formula, space group, system, method, result
Al2SeS, -, "sheet, -1.5% biaxial strain in its plane", PBEsol, mean nearest-neighbour distance 2.367 Å; thickness d from the bottommost to the topmost atom 4.898 Å; shortest S–neighbor distance in the first coordination shell 2.323 Å; longest S bond length in the first coordination shell 2.323 Å
trigonal ordered In0.75Ga0.25Sb, "P3m1, No. 156", "+4.5% biaxial strain in (0001), no Poisson relaxation", PBEsol, mean nearest-neighbour distance 2.830 Å; shortest In–neighbor distance in the first coordination shell 2.872 Å; longest In bond length in the first coordination shell 2.888 Å